Simulation summary

Compound, Symmetry, Case, Functional, Remark, Theoretical decrease in band gap [eV], VBM shift relative to the perfect crystal [eV], E_CBM − E_CBM(perfect crystal) [eV]
cubic boron phosphide, F-43m, "intrinsic SF on (111), image separation of 45 Å", DFT (r2SCAN), not checked against measurements; a shift away from the gap comes only from the repetition, 0.022, 0.061, 0.039